{"formula": "Co", "sg": "P6_3/mmc", "case": "cleavage through a sheet of interstitial H in the (0001) plane, 19.12 H atoms/nm² (1 per primitive in-plane cell), charge-neutral supercell, cleaved between atomic layers 1.98 Å apart", "xc": "r2SCAN on rescaled PBEsol geometries", "E_seg per H atom (bulk → relaxed cleavage surface, negative values weaken cohesion) [eV]": -0.56, "relative change in relaxed work of separation with respect to the pure crystal [%]": -38.5}
{"formula": "Al", "sg": "Fm-3m", "case": "cleavage through a sheet of interstitial H in the (111) plane, 7.26 H per nm² or 1 per 2 primitive cells of the plane, neutral cell, cut between atomic planes 2.30 Å apart", "xc": "RPBE on rescaled r2SCAN geometries", "E_seg per H atom (bulk → relaxed cleavage surface, negative values weaken cohesion) [eV]": -0.54, "relative change in relaxed work of separation with respect to the pure crystal [%]": -39.9}
{"formula": "Si", "sg": "Fd-3m", "case": "cleavage through a sheet of interstitial H in the (111) plane, 1.95 H per nm² or 1 per 4 primitive cells of the plane, neutral cell, cut between atomic planes 2.36 Å apart", "xc": "DFT-r2SCAN", "remark": "not checked against measurements; may be of another magnetic state; may depend on the slab's thickness; less certain, as the guest may lift the face's reconstruction", "E_seg per H atom (bulk → relaxed cleavage surface, negative values weaken cohesion) [eV]": -2.45, "relative change in relaxed work of separation with respect to the pure crystal [%]": -25.2, "ideal work of separation to form two relaxed surfaces [J/m^2]": 2.26}
{"formula": "Mo", "sg": "Im-3m", "case": "cleavage through a sheet of interstitial H in the (100) plane, 20.14 H atoms/nm² (2 per primitive in-plane cell), charge-neutral supercell, cleaved between atomic layers 1.58 Å apart", "xc": "DFT-r2SCAN", "remark": "may depend on the slab's thickness; r2SCAN probably overstates the clean faces' magnetism", "E_seg per H atom (bulk → relaxed cleavage surface, negative values weaken cohesion) [eV]": -0.97, "relative change in relaxed work of separation with respect to the pure crystal [%]": -44.7}
{"formula": "Ge", "sg": "Fd-3m", "case": "cleavage through a sheet of interstitial H in the (111) plane, 14.31 H atoms/nm² (2 per primitive in-plane cell), charge-neutral supercell, cleaved between atomic layers 2.46 Å apart", "xc": "PBEsol on rescaled r2SCAN geometries", "remark": "not checked against measurements; the guests by themselves already part the crystal", "E_seg per H atom (bulk → relaxed cleavage surface, negative values weaken cohesion) [eV]": -1.04, "relative change in relaxed work of separation with respect to the pure crystal [%]": -98.8, "ideal work of separation to form two relaxed surfaces [J/m^2]": 0.029}